substitutional As at a site 2.2 Å below the Ti(0001) surface
functional: rev-vdW-DF2
remark: magnetic, but relaxed without spin
height h of As above the top atoms of the bare surface: -2.28 Å
off-site relaxation distance of arsenic: 0.12 Å
As–Ti nearest-neighbour distance: 2.73 Å
As Bader charge: -1.64 e
largest atomic displacement in the host lattice: 0.14 Å

As in place of one N atom 4.3 Å below the TiN(100) surface
functional: rev-vdW-DF2
remark: run without spin, though it may be magnetic
height h of As above the top atoms of the bare surface: -4.22 Å
off-site relaxation distance of arsenic: 0.07 Å
As–Ti nearest-neighbour distance: 2.31 Å
As Bader charge: -1.11 e
largest atomic displacement in the host lattice: 0.31 Å

one arsenic atom incorporated on the nickel sublattice of NiAl at 4.2 Å below the Al/Ni-terminated (110) face
functional: rev-vdW-DF2
height h of As above the top atoms of the bare surface: -4.00 Å
off-site relaxation distance of arsenic: 0.15 Å
As–Al nearest-neighbour distance: 2.59 Å
As–Ni nearest-neighbour distance: 2.75 Å
As Bader charge: -1.48 e
largest atomic displacement in the host lattice: 0.26 Å

arsenic substituting for a single rhodium atom 0.5 Å beneath the silicon-terminated (011) surface of RhSi in the MnP structure, c > a > b cell setting, As does not stay on the site when relaxed
functional: rev-vdW-DF2
remark: metastable, as the impurity lies lower away from the site
height h of As above the top atoms of the bare surface: 0.87 Å
off-site relaxation distance of arsenic: 1.63 Å
As–Si nearest-neighbour distance: 2.43 Å
As–Rh nearest-neighbour distance: 2.51 Å
As Bader charge: -0.34 e
largest atomic displacement in the host lattice: 0.91 Å

As in place of one Al atom in the top plane of the Al-terminated Al3Ti(110) surface
functional: rev-vdW-DF2
height h of As above the top atoms of the bare surface: -0.09 Å
off-site relaxation distance of arsenic: 0.09 Å
As–Al nearest-neighbour distance: 2.58 Å
As–Ti nearest-neighbour distance: 2.74 Å
As Bader charge: -1.51 e
largest atomic displacement in the host lattice: 0.09 Å